Simulation summary

Compound & Symmetry & System & Theory & Remark & Result \\
\hline
manganese(II) selenide & P6$_{3}$/mmc, No. 194 & ε_[0001] = -0.5%, uniaxial & r2SCAN meta-GGA & - & lowest optical phonon at the zone centre (negative if imaginary) 94.54 cm⁻¹ \\
TaSe2 & - & sheet, -1% uniaxial strain in its plane, at right angles to a shortest lattice vector & DFT (PBEsol) & - & lowest optical phonon at the zone centre (negative if imaginary) 135.0 cm⁻¹ \\
FeMgO$_{2}$ & P4/mmm, No. 123 & - & PET-OMat-S (machine-learned potential) & - & lowest optical phonon at the zone centre (negative if imaginary) -247.2 cm⁻¹ \\
Sn$_{4}$Se$_{3}$S & Pm$\bar{3}$m, No. 221 & - & DFT (PBE) & - & lowest optical phonon at the zone centre (negative if imaginary) -88.78 cm⁻¹ \\
aluminium sulphide & R$\bar{3}$c, No. 167 & biaxially strained by -3% in the (0001) plane & PET-MAD-S 1.6 (machine-learned potential) & - & lowest optical phonon at the zone centre (negative if imaginary) 174.8 cm⁻¹ \\
InSbSTe2 & R3m & - & PET-OMat-S+D3(BJ) (machine-learned potential) & - & lowest optical phonon at the zone centre (negative if imaginary) 47.82 cm⁻¹ \\
SnSi3Ge4 & P-43m & -2% biaxial strain in the (001) plane & DFT (PBE) & - & lowest optical phonon at the zone centre (negative if imaginary) 67.73 cm⁻¹ \\
AlGaO$_{3}$ & R$\bar{3}$, No. 148 & biaxially strained by +0.8% in the (0001) plane & PET-MAD-S 1.6+D3(BJ) (machine-learned potential) & - & lowest optical phonon at the zone centre (negative if imaginary) 183.4 cm⁻¹ \\
BaGeSi$_{3}$O$_{9}$ & P$\bar{6}$c2, No. 188 & - & MACE-MPA-0 (machine-learned potential) & - & lowest optical phonon at the zone centre (negative if imaginary) 64.55 cm⁻¹ \\
Sc4Ti3O12 & R-3 & - & SevenNet-l3i5 (machine-learned potential) & - & lowest optical phonon at the zone centre (negative if imaginary) 100.8 cm⁻¹ \\
ZnHgSTe & P3m1, No. 156 & - & PET-OMat-S (machine-learned potential) & - & lowest optical phonon at the zone centre (negative if imaginary) 20.59 cm⁻¹ \\
AlGa$_{4}$InP$_{6}$ & R3, No. 146 & biaxially strained by -1% in the (0001) plane & r2SCAN+D3(BJ) & - & lowest optical phonon at the zone centre (negative if imaginary) 73.64 cm⁻¹; mean electronic relative permittivity 8.891; long-wavelength refractive index (mean over directions) 2.982 \\
Si$_{5}$Ge$_{3}$Sn$_{2}$ & R3m, No. 160 & - & MACE-MPA-0 (machine-learned potential) & - & lowest optical phonon at the zone centre (negative if imaginary) 40.15 cm⁻¹ \\
TiZrHfO$_{6}$ & P3m1, No. 156 & - & MACE-MPA-0 (machine-learned potential) & - & lowest optical phonon at the zone centre (negative if imaginary) -90.15 cm⁻¹ \\
V$_{3}$Ca$_{2}$NaO$_{10}$ & P4/mmm, No. 123 & - & MACE-MPA-0 (machine-learned potential) & - & lowest optical phonon at the zone centre (negative if imaginary) -215.0 cm⁻¹ \\
wurtzite indium(III) nitride & - & biaxially strained by +1% in the (11$\bar{2}$0) plane & GFN1-xTB (tight binding) & - & lowest optical phonon at the zone centre (negative if imaginary) 68.55 cm⁻¹ \\
Zr$_{2}$HfSiO$_{8}$ & Pmm2, No. 25 & - & SevenNet-l3i5 (machine-learned potential) & - & lowest optical phonon at the zone centre (negative if imaginary) -220.2 cm⁻¹ \\
BaSrHf2O6 & Fm-3m & - & DFT (PBEsol) & - & lowest optical phonon at the zone centre (negative if imaginary) -131.4 cm⁻¹ \\
MnCdTe$_{2}$ & P3m1, No. 156 & - & DFT (PBE) & not the ground state & lowest optical phonon at the zone centre (negative if imaginary) 30.62 cm⁻¹ \\
AlInSe$_{3}$ & Cm, No. 8 & - & PBE+D3(BJ) & - & lowest optical phonon at the zone centre (negative if imaginary) 34.83 cm⁻¹ \\
TaVO$_{4}$ & P$\bar{4}$m2, No. 115 & - & PET-OMat-S (machine-learned potential) & - & lowest optical phonon at the zone centre (negative if imaginary) -51.44 cm⁻¹ \\
CuAg & P4/mmm, No. 123 & - & DFT (PBEsol) & - & lowest optical phonon at the zone centre (negative if imaginary) 152.6 cm⁻¹ \\
h-scandium mononitride & P6$_{3}$/mmc, No. 194 & - & DFT (PBEsol) & - & lowest optical phonon at the zone centre (negative if imaginary) 244.5 cm⁻¹ \\
Ge$_{9}$Si$_{5}$ & R3m, No. 160 & - & MACE-MPA-0 (machine-learned potential) & - & lowest optical phonon at the zone centre (negative if imaginary) 40.64 cm⁻¹ \\